Calculated properties

Formula & Symmetry & System & Theory & Electron band mass [mₑ] \\
\hline
hexagonal ScInS₂ & No. 194 & (101̄0) biaxial strain, ε = +1% & r2SCAN+rVV10+SOC & 0.43 \\
monoclinic SrPb₂SnTe₃S & No. 6 & uniaxially strained by +2% along [100] & r2SCAN meta-GGA & 0.36 \\